{"compound": "rocksalt lead(II) sulfide", "system": "(110)-oriented surface, 10.4-Å-thick slab", "method": "DFT-LDA", "WF [eV]": 4.50, "measured": "PbS (Fm-3m): work function = 4.8 eV"}